Calculated properties

scalar-relativistic LDA run on argon–indium neutral-atom pair in isolation, pair energy minus the sum of the isolated-atom energies, lowest state found (remark: not checked against measurements) finished: interaction energy (0.25 Å apart) = 9210.6 eV, interaction energy (0.3 Å apart) = 6150.0 eV, interaction energy (0.35 Å apart) = 4180.2 eV, interaction energy (0.4 Å apart) = 2928.3 eV, interaction energy (0.45 Å apart) = 2121.2 eV, interaction energy (0.5 Å apart) = 1578.9 eV
scalar-relativistic MP2 run on manganese–lead neutral-atom pair in isolation, pair energy minus the sum of the isolated-atom energies, lowest state found (remark: not checked against measurements) finished: interaction energy (0.35 Å apart) = 7431.6 eV, interaction energy (0.8 Å apart) = 473.0 eV, interaction energy (0.9 Å apart) = 296.6 eV
scalar-relativistic r2SCAN run on vanadium–xenon neutral-atom pair in isolation, pair energy minus the sum of the isolated-atom energies, lowest state found (remark: not checked against measurements; r2SCAN's free V atom has a configuration that isn't the lowest in CCSD(T)) finished: interaction energy (1.6 Å apart) = 18.52 eV, interaction energy (1.8 Å apart) = 8.720 eV, interaction energy (2 Å apart) = 3.959 eV, interaction energy (2.2 Å apart) = 1.705 eV, interaction energy (2.4 Å apart) = 0.678 eV, interaction energy (2.6 Å apart) = 0.233 eV
scalar-relativistic MP2 run on titanium–silver neutral-atom pair in isolation, pair energy minus the sum of the isolated-atom energies, lowest state found (remark: not checked against measurements; less sure, as one determinant describes the pair poorly) finished: interaction energy (2.2 Å apart) = -0.604 eV